DFT results

- (1 1 0) MoIn$_{31}$Te$_{16}$Se$_{32}$ surface in Cm, no. 8: r2SCAN+rVV10 (remark: may be polar) surface energy σ 0.5 J/m^2
- Ca2MgSi2O7 in P-421m: r2SCAN+rVV10 magnetization M 0.0 μB/atom
- Ti$_2$ScN in Cmmm, no. 65: PBEsol magnetization M 0.0 μB/atom
- Dy2Nb3Si4 in Pnma: r2SCAN ΔE$_f$ -0.9 eV per atom